Calculated properties

[DFT (PBEsol)] Ni2P [Fm-3m]: theoretical density = 7.061 g/cc, mean nearest-neighbour distance = 2.246 Å, a = 5.187 Å, avg. NN distance at the Ni site (4 neighbors) = 2.246 Å [experiment: Ni2P (hexagonal, P-62m): density = 7.33 g/cm³ (theoretical density)]
[PBE0@PBE] MgCdS2 [R-3m], biaxially strained by -1.5% in the (0001) plane: calculated Eg = 2.97 eV